DFT (PBEsol) run on Ge2PBr, 2D sheet, -2% biaxial strain in its plane finished: minimum optical phonon frequency ω_min at the Γ point (imaginary modes negative) = 44.28 cm⁻¹